{"compound": "bond-switch-generated a-SiO2 of normal density", "system": "one CO2 molecule, at the bottleneck of one simulation cell, within a ring of 7 Si and 7 O, centered 2.04 Å from the nearest atom of the unperturbed glass, shortest contact C···O 2.38 Å", "method": "rev-vdW-DF2 on r2SCAN+rVV10 geometries", "remark": "not checked against measurements; the glass is a bond-switching model", "permeation energy barrier ΔE_perm (top of the easiest pathway through the glass, with the free gas as zero) [eV]": 1.05, "activation energy for diffusion, from the most stable site to the top of the easiest path through the glass [eV]": 1.41}
{"compound": "organosilicate glass (SiCOH) with two methyl groups to three Si (modelled as Si27C18O45H54)", "system": "one He atom, at one cell's bottleneck, centred 2.15 Å from the nearest atom of the undisturbed glass, closest contact He to H 2.47 Å", "method": "r2SCAN+rVV10", "remark": "not checked against measurements; the glass is a bond-switching model; the gas only turns or shifts at the saddle; a lower path may be missing", "permeation energy barrier ΔE_perm (top of the easiest pathway through the glass, with the free gas as zero) [eV]": 0.06, "activation energy for diffusion, from the most stable site to the top of the easiest path through the glass [eV]": 0.10, "ZPE-corrected minus uncorrected permeation barrier [eV]": 0.01}
{"compound": "hydrogenated amorphous silicon carbonitride (a-SiCN:H, 39 at.% H, Si36N22C28H54 cell)", "system": "one Xe atom, bottleneck in one cell, ring of 12 Si + 5 C + 7 N, center 1.47 Å from the closest atom of the pristine glass, closest contact d(Xe–H) = 2.54 Å", "method": "r2SCAN on r2SCAN+rVV10 geometries", "remark": "not checked against measurements; the glass is a bond-switching model", "permeation energy barrier ΔE_perm (top of the easiest pathway through the glass, with the free gas as zero) [eV]": 3.50, "activation energy for diffusion, from the most stable site to the top of the easiest path through the glass [eV]": 3.54}
{"compound": "amorphous SiOCN (hydrogen content 11 at.%, cell composition Si40O40N18C10H14)", "system": "one NO molecule, at one cell's bottleneck, in a ring of 9 Si, 2 C, 4 N and 3 O atoms, centred 1.96 Å from the nearest atom of the undisturbed glass, closest contact N to H 2.33 Å", "method": "r2SCAN+rVV10", "remark": "not checked against measurements; the glass is a bond-switching model; the search can miss sites where the gas takes an electron or reacts", "permeation energy barrier ΔE_perm (top of the easiest pathway through the glass, with the free gas as zero) [eV]": 0.74, "activation energy for diffusion, from the most stable site to the top of the easiest path through the glass [eV]": 1.12, "ZPE-corrected minus uncorrected permeation barrier [eV]": 0.05}
{"compound": "a-Si4O5N2", "system": "one CO2 molecule, single-cell bottleneck in a ring containing 8 silicon, 4 nitrogen and 4 oxygen atoms, center-to-nearest-atom distance 1.93 Å in the pristine glass, closest approach 2.29 Å between C and O", "method": "PBE0-D3(BJ) on r2SCAN+rVV10 geometries", "remark": "not checked against measurements; a learned potential made the glass; for the intact gas, which may also react with the glass", "permeation energy barrier ΔE_perm (top of the easiest pathway through the glass, with the free gas as zero) [eV]": 2.79, "activation energy for diffusion, from the most stable site to the top of the easiest path through the glass [eV]": 3.05}
{"compound": "amorphous silicon oxycarbide with 9% C and no H (modelled as Si42C10O64)", "system": "one triplet O2 molecule", "method": "r2SCAN on r2SCAN+rVV10 geometries", "remark": "not checked against measurements; the glass is a bond-switching model; the search can miss sites where the gas takes an electron or reacts; in some cells the barrier is only a lower bound for its path", "median permeation barrier over 5 cells (highest point on the lowest-barrier path through the glass, relative to the free gas) [eV]": 0.54, "median diffusion activation energy E_D (5 cells, maximum along the most favourable pathway through the glass, measured from the most stable site) [eV]": 0.64}
{"compound": "amorphous SiO2 with one OH group to six Si (modelled as Si36O75H6)", "system": "one HF molecule, at one cell's bottleneck, in a ring of 11 Si and 11 O atoms, centred 1.67 Å from the nearest atom of the undisturbed glass, closest contact H to O 1.47 Å", "method": "rev-vdW-DF2 on r2SCAN+rVV10 geometries", "remark": "not checked against measurements; the glass is a bond-switching model", "permeation energy barrier ΔE_perm (top of the easiest pathway through the glass, with the free gas as zero) [eV]": 0.27, "activation energy for diffusion, from the most stable site to the top of the easiest path through the glass [eV]": 0.99}
{"compound": "amorphous MgSiO3", "system": "one H2 molecule, at one cell's bottleneck, in a ring of 2 Mg, 3 Si and 5 O atoms, centred 1.98 Å from the nearest atom of the undisturbed glass, closest contact H to O 1.96 Å", "method": "r2SCAN on r2SCAN+rVV10 geometries", "remark": "not checked against measurements; a learned potential made the glass; bonds of the glass change", "permeation energy barrier ΔE_perm (top of the easiest pathway through the glass, with the free gas as zero) [eV]": 1.08, "activation energy for diffusion, from the most stable site to the top of the easiest path through the glass [eV]": 1.06}
{"compound": "borophosphosilicate glass with three B and two P to 14 Si (modelled as Si28B6P4O75)", "system": "one Ne atom", "method": "PBE0-D3(BJ) on r2SCAN+rVV10 geometries", "remark": "not checked against measurements; the glass is a bond-switching model; in some cells the top is approximate, as no saddle converged", "median permeation barrier over 5 cells (highest point on the lowest-barrier path through the glass, relative to the free gas) [eV]": 0.38, "median diffusion activation energy E_D (5 cells, maximum along the most favourable pathway through the glass, measured from the most stable site) [eV]": 0.46}
{"compound": "hydrogenated amorphous silicon carbonitride (SiCN:H) with 21% H (modelled as Si46N32C26H28)", "system": "one Ne atom, at one cell's bottleneck, in a ring of 9 Si, 4 C and 5 N atoms, centred 1.45 Å from the nearest atom of the undisturbed glass, closest contact Ne to H 1.82 Å", "method": "r2SCAN on r2SCAN+rVV10 geometries", "remark": "not checked against measurements; the glass is a bond-switching model", "permeation energy barrier ΔE_perm (top of the easiest pathway through the glass, with the free gas as zero) [eV]": 1.09, "activation energy for diffusion, from the most stable site to the top of the easiest path through the glass [eV]": 1.10}
{"compound": "organosilicate glass (SiCOH) with CH2 as a quarter of its bridges (modelled as Si32C16O48H32)", "system": "one N2 molecule, at one cell's bottleneck, in a ring of 7 Si and 7 O atoms, centred 2.47 Å from the nearest atom of the undisturbed glass, closest contact N to O 2.69 Å", "method": "PBE0-D3(BJ) on r2SCAN+rVV10 geometries", "remark": "not checked against measurements; the glass is a bond-switching model", "permeation energy barrier ΔE_perm (top of the easiest pathway through the glass, with the free gas as zero) [eV]": 0.50, "activation energy for diffusion, from the most stable site to the top of the easiest path through the glass [eV]": 0.75}
{"compound": "a-Si3N4", "system": "one Kr atom", "method": "PBE0-D3(BJ) on r2SCAN+rVV10 geometries", "remark": "not checked against measurements; a learned potential made the glass; in some cells a lower path may be missing", "median permeation barrier over 5 cells (highest point on the lowest-barrier path through the glass, relative to the free gas) [eV]": 8.39, "median diffusion activation energy E_D (5 cells, maximum along the most favourable pathway through the glass, measured from the most stable site) [eV]": 6.86}
{"compound": "OSG (SiCOH) with one methyl group per three Si atoms (modeled as Si30C10O55H30)", "system": "one NH3 molecule, diffusion bottleneck in a single cell, Si13O13 ring, centred 1.11 Å from the closest atom of the pristine glass, closest contact H···H at 2.08 Å", "method": "r2SCAN on r2SCAN+rVV10 geometries", "remark": "not checked against measurements; the glass is a bond-switching model; a lower path may be missing; the top is approximate, as no saddle converged", "permeation energy barrier ΔE_perm (top of the easiest pathway through the glass, with the free gas as zero) [eV]": 0.46, "activation energy for diffusion, from the most stable site to the top of the easiest path through the glass [eV]": 0.78}
{"compound": "fluorinated silicate glass (SiOF) containing 7 at.% F (Si36F8O68 cell)", "system": "one Ne atom", "method": "PBE0-D3(BJ) on r2SCAN+rVV10 geometries", "remark": "not checked against measurements; the glass is a bond-switching model; in some cells the top is approximate, as no saddle converged", "median permeation barrier over 5 cells (highest point on the lowest-barrier path through the glass, relative to the free gas) [eV]": 0.30, "median diffusion activation energy E_D (5 cells, maximum along the most favourable pathway through the glass, measured from the most stable site) [eV]": 0.38}
{"compound": "hydrogenated amorphous carbon (a-C:H) with 36% H (modelled as C96H54)", "system": "one CO molecule, at one cell's bottleneck, in a ring of 23 C atoms, centred 1.57 Å from the nearest atom of the undisturbed glass, closest contact O to H 2.06 Å", "method": "rev-vdW-DF2 on r2SCAN+rVV10 geometries", "remark": "not checked against measurements; the glass is a bond-switching model; for the intact gas, which may also react with the glass", "permeation energy barrier ΔE_perm (top of the easiest pathway through the glass, with the free gas as zero) [eV]": 1.71, "activation energy for diffusion, from the most stable site to the top of the easiest path through the glass [eV]": 1.54}
{"compound": "amorphous SiBCN with 8% H (modelled as Si28B24N54C8H10)", "system": "one Kr atom", "method": "PBE0-D3(BJ) on r2SCAN+rVV10 geometries", "remark": "not checked against measurements; the glass is a bond-switching model", "median permeation barrier over 5 cells (highest point on the lowest-barrier path through the glass, relative to the free gas) [eV]": 2.03}